First-principles data

- an O vacancy near the interface of amorphous HfO2 on amorphous InGaZn4O7, 6.7 Å into the amorphous InGaZn4O7 from interface 1, at a site bonded to 2 Ga + 1 Zn: HSE06 hybrid DFT (remark: one site in one model; one charge is only metastable; not converged with the cell's size; a lower structure may be missing; this method missed its lab check; includes rebonding) vertical transition level relative to the a-InGaZn4O7 valence band maximum, q = +1 → +2 1.04 eV, relaxation energy after the vertical transition from charge +1 to +2 3.10 eV, total mass-weighted displacement, +2/+1 13.4 amu^½ Å
- interstitial hydrogen near the interface between amorphous Al2O3 and the underlying amorphous InGaZn4O7, host a-Al2O3, depth from interface 1: 4.5 Å, bonded neighbors: 1 O at q = +1, 2 Al at q = -1: HSE06 hybrid DFT (remark: one site in one model; a metastable level; this method missed its lab check; includes rebonding) vertical transition level relative to the a-InGaZn4O7 valence band maximum, q = -1 → 0 0.10 eV, relaxation energy after the vertical transition from charge -1 to 0 1.74 eV, total mass-weighted displacement, 0/-1 6.2 amu^½ Å